First-principles data

| Formula | Symmetry | Case | Theory | Remark | Vertical emission energy if radiative (electron capture at charge +1) [eV] |
|---|---|---|---|---|---|
| hexagonal La2O3 | P-3m1 | interstitial O, net spin 1 μB at charge +1 and 0 μB at charge 0 | HSE06 hybrid DFT | one charge is never the lowest (negative U); such energies were too low in their lab check | 3.43 |